- HfSiO4 [I41/amd, No. 141], H(i)–Va(Si) pair: HSE (remark: the host may rearrange around v_Si–H_i(0)) transition level (0/3-) above Ev 2.68 eV, transition level (0/3-) below Ec 4.56 eV
- CaCdSn2Se4 [P2/m, No. 10], Li(Cd) center: HSE acceptor ionization energy (0/-) 0.00 eV, acceptor level (0/-) below Ec 0.27 eV
- m-HfO2, Va(O) center, 4e site (0.43, 0.17, 0.66): HSE (remark: further charges may be stable) double donor level (2+/+) above Ev 3.70 eV, double donor level (2+/+) below Ec 2.02 eV, donor level (+/0) above Ev 4.14 eV, donor ionization energy (+/0) 1.58 eV, acceptor ionization energy (0/-) 5.43 eV, acceptor level (0/-) below Ec 0.29 eV
- Rb2PdF6 [Fm-3m, No. 225], H(i) center: DD-RSH-CAM donor level (+/0) above Ev 4.89 eV, donor ionization energy (+/0) 4.29 eV, acceptor ionization energy (0/-) 6.27 eV, acceptor level (0/-) below Ec 2.91 eV
- RbZn2(HPO4)(PO4) [P-1, No. 2], Rb(i) center: r²SCAN with HSE06 band edges (remark: further charges may be stable) donor level (+/0) above Ev 4.85 eV, donor ionization energy (+/0) 1.11 eV
- kesterite Cu2BeSnSe4, Al(Be) center: r²SCAN with HSE06 band edges donor level (+/0) above Ev 1.19 eV, donor ionization energy (+/0) 0.01 eV
- 3R-CuInO2, Cl(O) center: HSE donor level (+/0) above Ev 1.59 eV, donor ionization energy (+/0) 0.10 eV
- skutterudite Rh2Ge3Se3, H(i) center: r²SCAN with HSE06 band edges transition level (+/-) above Ev 0.18 eV, transition level (+/-) below Ec 0.79 eV
- orthorhombic BaSi2O5, C(O) center, on the 4c site with fractional coordinates (0.34, 0.25, 0.04): HSE double donor level (2+/+) above Ev 0.90 eV, double donor level (2+/+) below Ec 5.70 eV, donor level (+/0) above Ev 0.95 eV, donor ionization energy (+/0) 5.65 eV, acceptor ionization energy (0/-) 3.66 eV, acceptor level (0/-) below Ec 2.95 eV
- Hf3Ni4Bi4 [I-42m, No. 121], O(Bi) center, on the 4c site with fractional coordinates (0, 0.5, 0): r²SCAN with HSE06 band edges (remark: further charges may be stable) acceptor ionization energy (0/-) 0.39 eV, acceptor level (0/-) below Ec 0.17 eV
- tetragonal chalcocite (Cu2S), Li(i) center: HSE donor level (+/0) above Ev 1.72 eV, donor ionization energy (+/0) 0.02 eV
- BaZn(BO3)F [P-6], B vacancy: r²SCAN with HSE06 band edges (remark: further charges may be stable) transition level (-/3-) above Ev 3.31 eV, transition level (-/3-) below Ec 2.17 eV
- zinc-blende GaSb [F-43m], Be on Ga's site next to a vacancy of Sb: r²SCAN (remark: the host may rearrange around Be_Ga–v_Sb(-2)) transition level (0/2-) above Ev 0.34 eV
- Ga2SiSe [I-42d, No. 122], Si(Ga) center: HSE donor level (+/0) above Ev 1.62 eV, donor ionization energy (+/0) 0.13 eV, acceptor ionization energy (0/-) 1.73 eV, acceptor level (0/-) below Ec 0.03 eV
- BaTi5O11 [P21/c, No. 14], O(i) center: DD-RSH-CAM (remark: further charges may be stable) transition level (4+/3+) above Ev 1.72 eV, transition level (4+/3+) below Ec 3.80 eV, transition level (3+/+) above Ev 2.03 eV, transition level (3+/+) below Ec 3.50 eV, donor level (+/0) above Ev 2.39 eV, donor ionization energy (+/0) 3.14 eV
- cubic Y2O3 [Ia-3, No. 206], Va(O)–Hf(Y) pair: HSE triple donor level (3+/2+) above Ev 2.89 eV, triple donor level (3+/2+) below Ec 2.77 eV, double donor level (2+/+) above Ev 3.79 eV, double donor level (2+/+) below Ec 1.87 eV, donor level (+/0) above Ev 5.05 eV, donor ionization energy (+/0) 0.60 eV
- Sr4Se3S [R-3m], S vacancy: HSE (remark: further charges may be stable) double donor level (2+/+) above Ev 1.38 eV, double donor level (2+/+) below Ec 1.71 eV, donor level (+/0) above Ev 2.50 eV, donor ionization energy (+/0) 0.59 eV
- Sr6Al7O16F [I-42d], N on O's site, site 16e at 0.04 0.2 0.73: r²SCAN with HSE06 band edges donor level (+/0) above Ev 1.25 eV, donor ionization energy (+/0) 4.01 eV, acceptor ionization energy (0/-) 2.75 eV, acceptor level (0/-) below Ec 2.51 eV
- h-BN [P63/mmc, No. 194], Be(B)–B(N) pair: r²SCAN (remark: B_N–Be_B(+3) may not be converged; B_N–Be_B(+1) may not be converged) transition level (3+/+) above Ev 0.67 eV
- CuAl3As2Se2 [P-4m2], N on Se's site: HSE (remark: further charges may be stable) acceptor ionization energy (0/-) 0.46 eV, acceptor level (0/-) below Ec 1.57 eV
- forsterite (Mg2SiO4) [Pnma, No. 62], Li(Mg) center, crystallographic site 4a located at 0, 0, 0: HSE (remark: further charges may be stable) acceptor ionization energy (0/-) 0.87 eV, acceptor level (0/-) below Ec 5.83 eV
- SrCu2O4 [I41/a, No. 88], Sr(i) center: r²SCAN with HSE06 band edges (remark: further charges may be stable) double donor level (2+/+) above Ev 0.68 eV, double donor level (2+/+) below Ec 1.63 eV, donor level (+/0) above Ev 1.75 eV, donor ionization energy (+/0) 0.57 eV
- BiRhS [P213, No. 198], As(S) center: HSE acceptor ionization energy (0/-) 0.00 eV, acceptor level (0/-) below Ec 0.94 eV
- YScO2Se [P21/m, No. 11], Mn(Sc) center: r²SCAN with HSE06 band edges donor level (+/0) above Ev 0.05 eV, donor ionization energy (+/0) 3.20 eV, acceptor ionization energy (0/-) 1.17 eV, acceptor level (0/-) below Ec 2.08 eV
- GeS2 [I-42d, No. 122], S(Ge) center: HSE double donor level (2+/+) above Ev 0.66 eV, double donor level (2+/+) below Ec 3.04 eV, donor level (+/0) above Ev 1.18 eV, donor ionization energy (+/0) 2.52 eV, acceptor ionization energy (0/-) 2.25 eV, acceptor level (0/-) below Ec 1.45 eV
- CuAlSeS [I212121, No. 24], Al(Cu) center: HSE (remark: further charges may be stable) transition level (2+/0) above Ev 1.69 eV, transition level (2+/0) below Ec 0.94 eV, transition level (0/2-) above Ev 2.58 eV, transition level (0/2-) below Ec 0.04 eV
- BiSb7Te12 [C2/m, No. 12], Va(Te) center, crystallographic position 8j, x/a = 0.03, y/b = 0.38, z/c = 0.35: r²SCAN+rVV10 with HSE06 band edges (remark: further charges may be stable) transition level (2+/0) above Ev 0.17 eV, transition level (2+/0) below Ec 0.32 eV
- 2H-AlN, Ga(Al)–C(N) pair: HSE donor level (+/0) above Ev 0.70 eV, donor ionization energy (+/0) 4.90 eV, acceptor ionization energy (0/-) 1.66 eV, acceptor level (0/-) below Ec 3.94 eV
- Be2SnSiAs4 [I-4, No. 82], Be(Si) center: r²SCAN with HSE06 band edges (remark: further charges may be stable) double acceptor level (-/2-) above Ev 0.14 eV, double acceptor level (-/2-) below Ec 1.18 eV
- HfZrO4 [Pc, No. 7], La(Hf) center, ordered alloy structure: HSE acceptor ionization energy (0/-) 0.73 eV, acceptor level (0/-) below Ec 4.85 eV
- Cu2GaAlO4 [P-3m1, No. 164], Mg(Cu) center: HSE donor level (+/0) above Ev 2.43 eV, donor ionization energy (+/0) 0.46 eV
- Ge3Te2Se [P-3m1, No. 164], Va(Te) center: DD-RSH-CAM (remark: further charges may be stable) transition level (2+/0) above Ev 0.08 eV, transition level (2+/0) below Ec 0.16 eV